compound  system  theory  remark  result
amorphous InGaZnO4 of low density (4.75 g/cm³)  O atom (bonded to 3 Ga at 1.84 to 1.92 Å), defect-free, quenched sample 7  DFT-r2SCAN  such values missed their lab check; a learned potential made the glass  electric quadrupole coupling constant C_Q of the O-17 nucleus 5.65 MHz; quadrupole asymmetry parameter η 0.36
the gas-phase ion-pair formation e⁻ + CHFBrI → CFBrI⁺ + H⁻ + e⁻  -  ωB97M-V//ωB97X-D3(BJ)  not checked against measurements  minimum energy thermochemically required for the reaction at 0 K 11.08 eV
unsupported 5-cation-layer (111) slab cleaved from ferroelectric o-Hf0.5Zr0.5O2 (Pca21)  c-axis polarization, plane-by-plane Hf/Zr alternation, top and bottom each with 4 NH in place of O per 45 Å² cell  one-shot HSE06 on r2SCAN+rVV10 orbitals and geometries  not checked against measurements; sensitive to the arrangement of H; the k-mesh can miss a band edge  depth of the bulk conduction band minimum below the vacuum level of the positive polar face -0.26 eV; electron affinity (EA) based on the bulk conduction band edge, on the face with negative polarisation charge 1.46 eV
gas-phase dissociation InMe(dmp) → In(dmp) + CH3  dmp: 3-dimethylaminopropyl  B2GP-PLYP-D3(BJ)//ωB97X-D3(BJ)  not checked against measurements  dissociation energy at 0 K 1.16 eV
bare buckled-dimer Si(100)-p(2×2) + Cl (6.8 nm⁻²)  recoil ejection of SiCl from the surface, SiCl with 3 Si-Si bonds to the surface given a translational kick straight out along the normal, its Si starting 1.94 Å under the highest atom, in a 1.18 nm² cell at 0 K  r2SCAN molecular dynamics  this method missed its lab check on differences between elements' cohesive energies; the threshold for a recoil of one of its atoms alone could be quite different  minimum recoil energy for ejection 9.30 eV; recoil-threshold to frozen-atom-removal energy ratio 1.49
gaseous ReI5  name: rhenium pentaiodide  PBE0-D3(BJ)//ωB97X-D3(BJ)  not checked against measurements; includes a large, rough spin-orbit shift; probably a little low, as the bonds to iodine come out too short  vertical electron detachment energy of the anion 3.91 eV
gas-phase dissociation InH2(SMe) → InH(SMe) + H  -  PBE0-D3(BJ)//ωB97X-D3(BJ)  not checked against measurements  dissociation energy at 0 K 2.85 eV
free-standing monolayer h-BN with a four-atom hole (one N and its three neighbours) whose 6 rim atoms are O-substituted, plus one adsorbed Ca atom  landing site, 68 atoms in the sheet supercell  r2SCAN+rVV10  -  HOMO level, with the atom-side vacuum level as zero -2.20 eV; absolute LUMO level on the vacuum scale, atom side -1.62 eV